DFT-PBEsol run on TiIn, (001)-oriented film, about 10 Å thick ({10-10} on the underlying hexagonal axes), with Au for the outermost In finished: work function φ = 4.4 eV
DFT-r2SCAN run on U2Fe2Sn [P4/mbm], (100) surface, 10.8 Å film finished: work function φ = 3.4 eV
DFT-PBEsol run on MgLaNiAl [Cmc2₁], (110) face, 11.9 Å film finished: work function φ = 4.0 eV
DFT-PBEsol run on Ta₃Mo₂ [I4/mmm], (110) face, 9.1 Å film finished: work function φ = 4.7 eV
vdW-DF2 run on La₃Pt₂NiZnSn₂ [Amm2], (110) face, 7.8 Å film finished: work function φ = 3.2 eV
DFT-HSE06 run on Ni₂AgCuIn₈ [P422], (110) face, 13.9 Å film finished: work function φ = 4.5 eV
DFT-PBEsol run on TaPd5Al4 [P4/mmm], (101) surface, 8.7 Å film finished: work function φ = 4.3 eV
DFT-r2SCAN run on BaSrAu4, (100) film, about 7 Å thick ({11-20} on the underlying hexagonal axes) finished: work function φ = 3.2 eV
DFT-PBEsol run on PdAgS₄ [P2/c], (010) face, 11.6 Å film finished: work function φ = 5.2 eV
DFT (LDA) run on TiNiSnS3 [P21/m], sheet, 1 layer finished: work function φ = 4.2 eV
DFT-r2SCAN run on rhodium diantimonide [P2₁/c], (001) face, 6.0 Å film (remark: doubtful) finished: work function φ = 4.3 eV
DFT (LDA) run on ScCu4P2, (11-20) film, about 8 Å thick (on the ordered crystal's own axes), with Ag for the outermost Cu finished: work function φ = 4.7 eV
DFT-PBEsol run on ZrPtSi [P6̄2m], (101̄0) face, 9.5 Å film finished: work function φ = 4.6 eV
r²SCAN+D3(BJ)-ATM run on WMoS3Se [Cm], sheet, 5 layers (remark: doubtful) finished: work function φ = 5.8 eV
r²SCAN+rVV10 run on Sc₄ZnC₂Bi [P6̄m2], (112̄0) face, 6.7 Å film finished: work function φ = 3.1 eV
DFT-r2SCAN run on YbNi₄As₂ [P4₂/mnm], (001) face, 9.2 Å film finished: work function φ = 4.2 eV
DFT-HSE06 run on Pd₂AuBi, (110)-oriented film, about 9 Å thick, with Pt for the outermost Au finished: work function φ = 4.7 eV
HISS run on Sc₄Rh₂CoPd [R3̄m], (101̄0) face, 6.5 Å film finished: work function φ = 3.3 eV
r²SCAN+D3(BJ)-ATM run on HfZr₂NbN₄ [P4/mmm], (110) face, 4.5 Å film finished: work function φ = 2.8 eV
PBEsol+SOC run on PdNiCu₂ [R3̄m], (112̄0) face, 3.9 Å film finished: work function φ = 4.7 eV
DFT-PBEsol run on AuSb [R3̄m], (112̄0) face, 4.1 Å film finished: work function φ = 4.5 eV
r²SCAN+D3(BJ) run on Ti₂PS₂ [R3̄m], freestanding sheet, 2 layers finished: work function φ = 5.7 eV
DFT-PBEsol run on titanium monoaluminide [Pmma], (010) face, 5.8 Å film finished: work function φ = 4.0 eV
DFT-HSE06 run on Ga5Ge [Cmmm], (010) surface, 11.9 Å film finished: work function φ = 4.3 eV
DFT-r2SCAN run on Co₂Si₃, (0001)-oriented film, about 9 Å thick finished: work function φ = 4.7 eV
DFT-r2SCAN run on SbTeSe [C2/m], (100) face, 18.8 Å film finished: work function φ = 5.4 eV
DFT-HSE06 run on Ti₂W [P2₁/m], (010) face, 8.9 Å film finished: work function φ = 4.3 eV
DFT-PBEsol run on TaIr3 [R-3m], (0001) surface, 11.1 Å film finished: work function φ = 5.5 eV
DFT-r2SCAN run on TiNi3Al4 [I4/mmm], (100) surface, 5.8 Å film finished: work function φ = 4.5 eV
DFT-PBEsol run on Ru2CuO6 [P42/mnm], (100) surface, 6.7 Å film finished: work function φ = 6.2 eV
DFT-PBEsol run on HfNb₂MoC₄ [C2/m], (010) face, 6.3 Å film finished: work function φ = 4.0 eV
DFT-HSE06 run on CaPtZn₃ [Cmcm], (110) face, 5.1 Å film finished: work function φ = 3.8 eV